Computed values

Compound  Case  Theory  Remark  Result
interstitial H near the SiO2/Si0.75Ge0.25(110) interface, with the Si0.75Ge0.25 strained to Si  Si0.75Ge0.25 side of interface 2, 0.6 Å in, coordinated by 2 Si when charged +1 and by 1 Si when charged -1  HSE06  one site in one model; a metastable level; this method missed its lab check  ε(+1/0) − E_VBM, Si0.75Ge0.25 0.60 eV; trap depth below the Si0.75Ge0.25 conduction band edge, +1/0 transition 0.29 eV; (+1/0) charge transition level above the VBM of amorphous SiO2 4.47 eV; EC − Et (+1/0, a-SiO2) 3.00 eV; ε(0/-1) − E_VBM, Si0.75Ge0.25 0.30 eV; trap depth below the Si0.75Ge0.25 conduction band edge, 0/-1 transition 0.60 eV
Si DB (Ge, O and Si back bonds) + S near the interface of HfO2/SiO2 with Si0.75Ge0.25(001) pseudomorphic to Si  Si0.75Ge0.25 side, 0.6 Å from interface 1, i.e. the upper (001) face of Si0.75Ge0.25 meeting SiO2  HSE06  one site in one model; a metastable level; a lower structure may be missing; the passivant also bonds to other atoms; the defect moves or rebonds away from this site; this method missed its lab check  ε(+1/0) − E_VBM, Si0.75Ge0.25 0.38 eV